crystal	space group	theory	remark	ΔE_mix vs. C2/m Y₂C₃N₆ and C2/m Y₂Si₃N₆ [meV/atom]
Y₂SiC₂N₆	C2/m	PBEsol	doubtful: the cell and its end members may not have kept one structure	262.9